1. Rb$_2$LiMnH$_6$ in P$\bar{3}$m1: rSCAN net moment 0.2 μB per atom
2. VCu$_2$ in P6/mmm: MACE-MPA-0 (machine-learned potential) lowest optical phonon at the zone centre (negative if imaginary) 47.63 cm⁻¹
3. Ca2CoSn8 in P4/mmm, neutral Sn-on-Ca antisite, 33-atom cell, from the pure elements: r²SCAN defect formation energy 2.5 eV
4. RuIr$_3$(110) surface in P4/mmm, 3.8 Å thick: r²SCAN work function 5.6 eV